Calculated properties

| compound | symmetry | system | method | remark | result |
|---|---|---|---|---|---|
| RhNiCu4 | P4/mmm | (110) surface, 7.3 Å film | mBEEF | - | work function 4.8 eV |
| Sr$_{3}$SeTe$_{2}$(001) surface | Immm | film thickness 6.9 Å | r2SCAN | - | conduction band minimum below the vacuum level 2.6 eV |
| InGa$_{4}$AlSb$_{6}$ | Pm | $\mathrm{Sn_{Al}}$ center, substitution level 1/4 | r²SCAN+SOC | doubtful: it includes the strain energy of another functional's geometry | energy of substitution 1.0 eV |
| Ga4Al2P3Sb3 | P3m1 | neutral Ga-on-Al antisite (next to 3 P and 1 Sb), 36-atom cell | r2SCAN | - | calculated occupied-unoccupied gap 0.000 eV |
| MnNi$_{2}$(001) surface | I4$_{1}$/amd | film thickness 10.8 Å | HSE06 | doubtful: it includes the strain energy of another functional's geometry | E$_{surf}$ 1.4 J/m2 |
| RaCd$_{2}$As$_{2}$ | P$\bar{3}$m1 | $\mathrm{Si_{As}}$ center, Si doping level: 8.33% | r2SCAN | - | calculated largest gap near E$_{F}$ 0.375 eV; calculated occupied-unoccupied gap 0.000 eV |
| Zn$_{2}$GeTe$_{4}$(101) surface | I$\bar{4}$2m | film thickness 16.0 Å | WC | - | ionization energy 5.1 eV |
| barium ferroniobate (Ba$_{2}$FeNbO$_{6}$) | Fm$\bar{3}$m | $\mathrm{Cl_{O}}$ center, substitution level 1/24 | N12 | not the ground state; doubtful: the moment doesn't fit the electron count, so bands are partly filled on this k-mesh | total spin moment per cell 16.07 μ_B; largest local magnetic moment (spin contribution) 3.783 μ_B |